Within ωB97X-D3(BJ), gaseous SeCl(SMe)⁻ (doublet, anion of: chloro(methanethiolato)selenium) is found to have a Hirshfeld charge q(Se) of -0.19 e, a Hirshfeld charge q(Cl) of -0.63 e, a Hirshfeld charge on the methanethiolato ligand of -0.18 e, a Hirshfeld atomic spin population of selenium of 0.65, a Hirshfeld atomic spin population of chlorine of 0.24 and a Hirshfeld spin population on the methanethiolato ligand of 0.12.
gaseous SeMe(iPr)⁻ (doublet, in loosely held pieces, anion of: isopropyl(methyl)selenium) was studied in ωB97X-D3(BJ) (remark: the ion is at best metastable), where its Hirshfeld charge q(Se) equals -0.65 e and its Hirshfeld atomic spin population of selenium equals 0.02.
Within ωB97X-D3(BJ), gaseous SeBr4⁻ (doublet, anion of: selenium tetrabromide) is found to have a Hirshfeld charge q(Se) of 0.22 e, a least positive bromine partial atomic charge (Hirshfeld) of -0.33 e, a highest q<sub>Hirshfeld</sub> among the Br atoms of -0.28 e, a Hirshfeld atomic spin population of selenium of 0.42, a lowest Hirshfeld spin population (N<sub>α</sub> − N<sub>β</sub>) on one Br atom of 0.11 and a highest Hirshfeld atomic spin density on any Br atom of 0.18.
gaseous Se(OH) (name: hydroxoselenium) was studied in ωB97X-D3(BJ), where its Hirshfeld charge q(Se) equals 0.05 e, its OH group charge (Hirshfeld) equals -0.05 e, its Hirshfeld atomic spin population of selenium equals 0.84 and its OH ligand Hirshfeld spin population equals 0.16.
Within ωB97X-D3(BJ), gaseous Se(tBu)Cl (name: (tert-butyl)chloroselenium) is found to have a Hirshfeld charge q(Se) of 0.07 e, a total Hirshfeld charge of the C(CH₃)₃ moiety of 0.04 e and a Hirshfeld charge q(Cl) of -0.11 e.
gaseous SeCl(OiPr)⁺ (doublet, cation of: chloro(isopropoxo)selenium) was studied in ωB97X-D3(BJ) (remark: the ion is at best metastable), where its Hirshfeld charge q(Se) equals 0.64 e, its Hirshfeld charge q(Cl) equals 0.12 e, its Hirshfeld partial charge of the isopropoxo ligand equals 0.24 e, its Hirshfeld atomic spin population of selenium equals 0.63, its Hirshfeld atomic spin population of chlorine equals 0.12 and its OiPr spin population (Hirshfeld) equals 0.25.
Within ωB97X-D3(BJ), gaseous SeO(OH)2⁻ (doublet, in loosely held pieces, anion of: dihydroxooxoselenium) is found to have a Hirshfeld charge q(Se) of 0.13 e and a Hirshfeld atomic spin population of selenium of 0.55.
gaseous Se(NMe2)(OH) (name: (dimethylamido)(hydroxo)selenium) was studied in ωB97X-D3(BJ), where its Hirshfeld charge q(Se) equals 0.18 e, its net Hirshfeld charge on the dimethylamide ligand equals -0.05 e and its OH group charge (Hirshfeld) equals -0.13 e.
gaseous SeO2F2⁺ (doublet, cation of: difluorodioxoselenium) was studied in ωB97X-D3(BJ), where its Hirshfeld charge q(Se) equals 0.97 e, its least positive oxygen partial atomic charge (Hirshfeld) equals -0.11 e, its highest q<sub>Hirshfeld</sub> among the O atoms equals 0.10 e, its Hirshfeld atomic charge of each F equals 0.02 e, its Hirshfeld atomic spin population of selenium equals 0.03 and its lowest Hirshfeld spin population (N<sub>α</sub> − N<sub>β</sub>) on one O atom equals 0.07.
Within ωB97X-D3(BJ), gaseous SeBr4 (name: selenium tetrabromide) is found to have a Hirshfeld charge q(Se) of 0.41 e, a least positive bromine partial atomic charge (Hirshfeld) of -0.25 e and a highest q<sub>Hirshfeld</sub> among the Br atoms of 0.04 e.
Within ωB97X-D3(BJ), gaseous Se(SiH3)Cl⁻ (doublet, anion of: chloro(silyl)selenium) is found to have a Hirshfeld charge q(Se) of -0.31 e, a silyl group charge (Hirshfeld) of -0.19 e, a Hirshfeld charge q(Cl) of -0.50 e, a Hirshfeld atomic spin population of selenium of 0.67, a Hirshfeld spin on the silyl ligand of 0.04 and a Hirshfeld atomic spin population of chlorine of 0.29.
gaseous Se(iPr)Cl⁺ (doublet, cation of: chloro(isopropyl)selenium) was studied in ωB97X-D3(BJ), where its Hirshfeld charge q(Se) equals 0.56 e, its sum of Hirshfeld atomic charges over the isopropyl group equals 0.27 e, its Hirshfeld charge q(Cl) equals 0.16 e, its Hirshfeld atomic spin population of selenium equals 0.74, its Hirshfeld spin population on the isopropyl ligand equals 0.07 and its Hirshfeld atomic spin population of chlorine equals 0.18.
Within ωB97X-D3(BJ), gaseous SeCl(NCO)⁻ (doublet, anion of: chloro(isocyanato)selenium) is found to have a Hirshfeld charge q(Se) of -0.04 e, a Hirshfeld charge q(Cl) of -0.48 e, a Hirshfeld charge on the isocyanato ligand of -0.47 e, a Hirshfeld atomic spin population of selenium of 0.73, a Hirshfeld atomic spin population of chlorine of 0.14 and a Hirshfeld spin population on the isocyanato ligand of 0.13.
gaseous SeMeCl⁺ (doublet, cation of: chloro(methyl)selenium) was studied in ωB97X-D3(BJ), where its Hirshfeld charge q(Se) equals 0.59 e, its net Hirshfeld charge on the Me ligand equals 0.23 e, its Hirshfeld charge q(Cl) equals 0.17 e, its Hirshfeld atomic spin population of selenium equals 0.74, its integrated Hirshfeld spin density on the methyl group equals 0.07 and its Hirshfeld atomic spin population of chlorine equals 0.19.
gaseous SeEtF⁺ (doublet, cation of: ethylfluoroselenium) was studied in ωB97X-D3(BJ), where its Hirshfeld charge q(Se) equals 0.74 e, its net Hirshfeld charge on the Et ligand equals 0.29 e, its Hirshfeld charge q(F) equals -0.03 e, its Hirshfeld atomic spin population of selenium equals 0.81, its Hirshfeld spin population on the ethyl ligand equals 0.09 and its Hirshfeld atomic spin population of fluorine equals 0.10.
Within ωB97X-D3(BJ), gaseous SeH(SiMe3)⁻ (doublet, in loosely held pieces, anion of: hydrido(trimethylsilyl)selenium) (remark: the ion is at best metastable) is found to have a Hirshfeld charge q(Se) of -0.52 e and a Hirshfeld atomic spin population of selenium of 0.34.
gaseous SeO(OH)2 (name: dihydroxooxoselenium) was studied in ωB97X-D3(BJ), where its Hirshfeld charge q(Se) equals 0.59 e, its Hirshfeld charge of the monatomic O ligand on the Se center equals -0.41 e and its Hirshfeld charge on each OH ligand equals -0.09 e.
gaseous Se(OH)(OEt)⁻ (doublet, anion of: ethoxo(hydroxo)selenium) was studied in ωB97X-D3(BJ), where its Hirshfeld charge q(Se) equals -0.15 e, its OH group charge (Hirshfeld) equals -0.36 e, its net Hirshfeld charge on the ethoxide ligand equals -0.49 e, its Hirshfeld atomic spin population of selenium equals 0.69, its OH ligand Hirshfeld spin population equals 0.15 and its Hirshfeld spin population on the ethoxy ligand equals 0.16.
gaseous Se(NEtMe)(OH) (name: (ethylmethylamido)(hydroxo)selenium) was studied in ωB97X-D3(BJ), where its Hirshfeld charge q(Se) equals 0.16 e, its Hirshfeld group charge of the methylethylamido (NMeEt) ligand equals -0.03 e and its OH group charge (Hirshfeld) equals -0.14 e.
gaseous Se(vinyl)Cl (name: chloro(vinyl)selenium) was studied in ωB97X-D3(BJ), where its Hirshfeld charge q(Se) equals 0.13 e, its vinyl group Hirshfeld charge equals -0.05 e and its Hirshfeld charge q(Cl) equals -0.08 e.
Within ωB97X-D3(BJ), gaseous SeHPh (name: hydrido(phenyl)selenium) is found to have a Hirshfeld charge q(Se) of -0.01 e, a Hirshfeld charge of the monatomic H ligand on the Se center of 0.04 e and a Hirshfeld charge on the phenyl ligand of -0.03 e.
gaseous SeF4 (name: selenium tetrafluoride) was studied in ωB97X-D3(BJ), where its Hirshfeld charge q(Se) equals 0.69 e, its least positive fluorine partial atomic charge (Hirshfeld) equals -0.23 e and its highest q<sub>Hirshfeld</sub> among the F atoms equals -0.12 e.
gaseous SeO2Br⁻ (singlet, anion of: bromodioxoselenium) was studied in ωB97X-D3(BJ), where its Hirshfeld charge q(Se) equals 0.37 e, its Hirshfeld atomic charge of each O equals -0.45 e and its Hirshfeld charge q(Br) equals -0.47 e.
Within ωB97X-D3(BJ), gaseous Se(OMe) (name: methoxoselenium) is found to have a Hirshfeld charge q(Se) of 0.06 e, a Hirshfeld charge on the methoxy ligand of -0.06 e, a Hirshfeld atomic spin population of selenium of 0.81 and a methoxido ligand spin population from Hirshfeld analysis of 0.19.